DFT results

Formula, Space group, System, Method, Remark, Result
the gas-phase dissociative electron attachment e⁻ + SiH2(OH) → SiH(OH) + H⁻, -, -, r2SCAN-D4//ωB97X-D3(BJ), not checked against measurements, thermochemical threshold at 0 K 1.93 eV
hexagonal YAl3, P63/mmc, Y on the Al site (YAl), r2SCAN + defect scattering theory, not checked against measurements, "Tr(Δρ_0)/(3c) (c → 0) 44.7 μΩ cm per at.%; Δρ_0,a/c in the dilute limit 57.6 μΩ cm per at.%; c-axis residual resistivity per atomic percent in the dilute limit 18.8 μΩ cm per at.%"
Sc substituting for Al at the Σ11 (113)[1-10] symmetric tilt grain boundary in L12 Al3Sc, -, solute coverage 0.9 atoms/nm², PBEsol, not checked against measurements, "ΔE_seg, most stable site, referenced to the like site in bulk Al3Sc (negative for binding) -0.52 eV"
single In adatom on a free-standing pristine 1H-MoTe2 monolayer, -, -, r2SCAN+rVV10, this method missed its lab check, "binding energy at the most stable site, relative to the free atom (positive = bound) 1.27 eV; saddle-point energy for permeation relative to the free atom 1.72 eV; energy relative to bulk In at its deepest site 1.38 eV; relative energy of the pass-through transition state (zero: In atom in its bulk) 4.37 eV"
gas-phase silylation Ti(N(CH3)2)2Cl2 + SiH4 → Ti(N(CH3)2)(SiH3)Cl2 + HN(CH3)2, -, -, PBE0-D3(BJ)//ωB97X-D3(BJ), not checked against measurements, ΔH_r(T = 298 K) 106.6 kJ mol⁻¹
amorphous indium gallium oxide with an atomic In:Ga ratio of 1:5, -, "O atom (neighbours Ga at 1.86 Å (which has 4 O), Ga at 1.88 Å (4 O), Ga at 1.96 Å (3 O); 2.9 Å from the defect) at an O vacancy (charge 0; the missing O was bonded to 3 Ga; nearest metals Ga at 1.4 Å, Ga at 1.5 Å, Ga at 2.3 Å, Ga at 2.7 Å and Ga at 3.4 Å)", LAK on r2SCAN geometries, such values missed their lab check; a learned potential made the glass; includes a lasting rearrangement of the glass, electric quadrupole coupling constant C_Q of the O-17 nucleus 6.03 MHz; quadrupolar asymmetry parameter η_Q 0.28
RuAl, Pm-3m, Cu on Al's site at the top of the slip by [001] on (110), PBEsol on r2SCAN geometries, "not checked against measurements; the straight path's top, though a path that relaxes sideways is lower", "segregation energy at the site closest to the fault plane (negative = bound) 0.294 eV; ΔE_seg (most favorable site near the fault, negative = segregation favored) -0.036 eV"
cubic SrTiO3, Pm-3m, interstitial Na, HSE06, a lower state may be missing; this method missed its lab check, highest stable charge q 1 e; lowest stable charge state 0.00 e
Ti2CN, I41/amd, "H trapped at a vacancy of Ti, H next to 1 C, including the vacancy's formation, H taken from H2 gas, removed Ti referred to the pure element", r2SCAN+rVV10 on rescaled r2SCAN geometries, not checked against measurements, solution energy without ZPE correction 5.44 eV; zero-point-corrected dissolution energy (zero-point term from r²SCAN) 5.55 eV
bare Rh(111) surface, -, "C atom (in C2H5; bonded to 2 H and C, and to Rh of the surface) of the adsorbed product of the step ZnEt2 → ZnEt* + Et*, coverage 1.01 × 10¹⁴ cm⁻²", RPBE ΔSCF on r2SCAN+rVV10 geometries, "its lab check passed, but had no case like this; the product may have lower forms", "C 1s binding energy (referenced to the Fermi level, calibrated to one measured line) 283.01 eV"
gaseous RhCp(C2H4)2, -, -, PBE0-D3(BJ), -, permanent dipole moment 0.77 D; orbital energy of the HOMO -5.74 eV; calculated HOMO-LUMO separation 5.27 eV; zero-point correction 507.7 kJ mol⁻¹; S°(298 K) 428 J/(mol K); harmonic wavenumber of the most intense infrared absorption 807 cm-1
bare Ru(0001) surface, -, "Cl atom (bonded to Si; one of 4 alike) of intact adsorbed Si2Cl6, coverage 0.99 × 10¹⁴ cm⁻²", r2SCAN ΔSCF on r2SCAN+rVV10 geometries, "its lab check passed, but had no case like this; at best metastable, as a reacted form is lower; a charge-transfer final state, so the main line may lie higher", "Cl 2p3/2 binding energy (referenced to the Fermi level, calibrated to one measured line) 200.50 eV"